Simulation summary

In the lab, Na (Im-3m) shows a longitudinal speed of sound of 3.181 km/s (cubic, 0 K), a transverse speed of sound of 1.7 km/s (293 K) and a Debye temperature of 158 K (low-temperature value). BEEF-vdW gives body-centered cubic Na a longitudinal velocity of sound of 3.18 km s⁻¹, a speed of sound (shear) of 1.47 km s⁻¹ and a θ_Debye of 130 K.